At the r2SCAN level, 4H-SiC, doped with 10^17.8 cm⁻³ Al, grown at 1550 °C with anion share 1 shows a log₁₀ of the hole density in cm⁻³ of 17.31, a base-10 logarithm of the equilibrium solubility in cm⁻³ of 20.00 and a dopant chemical potential relative to saturation of -1.41 eV.